Computed values

At the GGA-PBE level, orthorhombic KCuMn3Se4 in Cmme shows an enthalpy of formation of -0.62 eV atom⁻¹.